Computed values

crystal, space group, theory, remark, E_form [eV/atom]
IrAg2Cu3, P2/m, r²SCAN+rVV10, -, 0.19
IrAl3, P2/c, LAK, doubtful: it includes the strain energy of another functional's geometry, -0.56
Zn5S2Se2Te, R3m, vdW-DF-C09, -, -0.62
Cd3HgMn2Te6, P3m1, r²SCAN+rVV10, not the ground state, -0.46
MoSiGe, P3212, BEEF-vdW, -, -0.22
Hf3PbC, Cmcm, r²SCAN+rVV10, -, -0.63
HgMg3Se4, P-43m, MS0, -, -1.10
Zr4SnC2Se, P-6m2, HSE06, -, -1.16